[r²SCAN ΔSCF on r²SCAN+rVV10 geometries] HfO₂(1̄11) (monoclinic, hydroxylated, 2.3 terminal OH nm⁻² + 2.3 bridging OH nm⁻²), surface Hf atom (bonded to 7 O; 1.8 Å below the adsorbate-free surface's top heavy atom) beside reacted CF3COOH (split into C2F3O2 (on Hf) and H (on O)), areal coverage of 0.76 per square nanometer (remark: its lab check passed, but had no case like this; other products may be lower; less sure for a transition metal in a compound): Hf 4f7/2 relative binding energy (substrate line set to zero) = 0.18 eV, Hf 4f7/2 core-level shift excluding final-state screening, relative to the same line of the substrate = 0.07 eV, screening component of the substrate-referenced hafnium 4f7/2 binding-energy shift = 0.11 eV
[HSE06 ΔSCF on r²SCAN+rVV10 geometries] α-cristobalite SiO2(101) with 4.9 single silanols per nm², Hf atom (in Cl3H2HfO2Y; bonded to O and 3 Cl) of the adsorbed product of the step Y-O-H* + HfCl4 → Y-O-HfCl3* + HCl (earlier: YCp3 binds at O-H and loses Cp as CpH, then H2O replaces the grafted group's Cp with OH, releasing CpH (twice)), coverage 0.61 per nm² (remark: not checked against measurements; one OH had gained or lost an atom beforehand, which the equation doesn't show; the product may have lower forms; less sure for a transition metal in a compound): Hf 4f7/2 binding energy shift relative to Hf bonded to 4 Cl in gas-phase HfCl₄ = -1.40 eV